Compound, System, Theory, Remark, "Energy of the proposed path's top less that on the clean surface, both relative to the gas [eV]"
reaction Ru(chd)(CO)3* → Ru(cyclo[CH2CHCHCHCHCH])(CO)3* + H* on Al-terminated RuAl(100) precovered with 4.3 C2H5 per nm², "1.61 nm² cell, chd: 1,3-cyclohexadiene", RPBE//rev-vdW-DF2, "the barrier may be too high, as the path starts above the reactants' lowest state; no saddle was found on the path; it binds differently on the clean surface", 3.37
the reaction SiH2I2* → SiH2I* + I* on Si-terminated C54-TiSi2(111) precovered with 10.3 Cl per nm², 1.36 nm² cell, rev-vdW-DF2, "this method missed its lab check on clean surfaces' barriers; the layer has a lower arrangement that the search missed; the barrier may be too high, as the path starts above the reactants' lowest state; the surface itself rearranges; counts from the reactant's rearranged layer; the top may be too high, as its layer is in a higher form than the reactant's; may include a further rebuilding of the surface; the clean surface was searched harder than the layer; no saddle was found on the path; it binds differently on the clean surface", 1.97